Calculated properties

Measurements on AgAlS2 (chalcopyrite, I-42d) find a density of 3.94 g/cm³. Within r2SCAN, AgAlS2 (P3m1) is found to have a ρ_calc of 4.50 g/cm^3, an energy relative to the most stable decomposition products of 74 meV atom⁻¹ and a cohesive energy Ec of 3.93 eV/atom.